DFT results

TASK gives Ga on Al's site near the interface of Al2O3 on Al0.25Ga0.75N(0001) (3.1 Å into the amorphous Al2O3 from interface 2, the N face, (000-1), of Al0.25Ga0.75N against Al2O3, at a site bonded to 4 O) (remark: one site in one model; shallow levels aren't counted) a stable charge from the valence band maximum to the conduction band minimum of Al₀.₂₅Ga₀.₇₅N of 0.00 e.